First-principles data

zinc blende SiGe, selenium incorporated on the silicon sublattice, an ordered alloy, charge +1, spin 1/2, about Td symmetry, nucleus: Ge with 4 Si at 2.40 Å, 3.78 Å from the atom with the most spin, mean of 12 alike
functional: r²SCAN on HSE06 geometries
remark: the isotropic part lacks core polarization
isotropic ⁷³Ge hyperfine constant: -6.78 MHz
⁷³Ge anisotropic hf coupling A_aniso (A∥ = A_iso + 2A_aniso): -0.31 MHz

diamond-cubic Ge, cadmium at a substitutional site, at the measured lattice, charge -1, spin 1/2, about Cs symmetry, nucleus: Ge with 3 Ge at 2.41 to 2.45 Å and 1 Cd at 2.52 Å, 4.12 Å from the atom with the most spin, mean of 2 alike
functional: r²SCAN on HSE06 geometries
remark: probably depends on the cell's size; sensitive to the k-mesh; the isotropic part lacks core polarization
isotropic ⁷³Ge hyperfine constant: -5.90 MHz
⁷³Ge anisotropic hf coupling A_aniso (A∥ = A_iso + 2A_aniso): -2.22 MHz

argutite (GeO₂), gold incorporated on the germanium sublattice, charge 0, spin 1/2, about C2h symmetry, nucleus: Ge with 6 O at 1.86 to 1.91 Å, 3.47 Å from the atom with the most spin, mean of 4 alike
functional: HSE06 hybrid DFT
remark: the isotropic part lacks core polarization
isotropic ⁷³Ge hyperfine constant: -1.45 MHz
⁷³Ge anisotropic hf coupling A_aniso (A∥ = A_iso + 2A_aniso): -0.14 MHz

cubic Y₂O₃, germanium incorporated on the yttrium sublattice neighboring germanium incorporated on the yttrium sublattice, charge +1, spin 1/2, on the Y site with 6 O at a mean 2.28 Å and the Y site with 6 O at a mean 2.28 Å, about C1 symmetry, nucleus: Ge with 3 O at 1.82 to 1.89 Å, part of the defect and with the most spin
functional: PBEsol on HSE06 geometries
remark: this charge is never the stable one; the isotropic part lacks core polarization
isotropic ⁷³Ge hyperfine constant: -731 MHz
⁷³Ge anisotropic hf coupling A_aniso (A∥ = A_iso + 2A_aniso): -13.6 MHz